compound, space group, system, experiment, method, computed widest gap in the density of states around EF [eV], computed gap between the highest occupied and lowest unoccupied levels [eV]
orthorhombic MoO₃, "Pnna, no. 52", "neutral O monovacancy (next to 1 Mo), calculated in a cell of 32 atoms", "undoped MoO3 (α, orthorhombic, Pnma): optical gap = 3.1 eV (powder, 298 K, approximate, UV-Vis diffuse reflectance)", HSE06, 2.704, 0.000
rhombohedral Y₆UO₁₂, "R-3, no. 148", -, -, SCAN0, 4.798, 4.798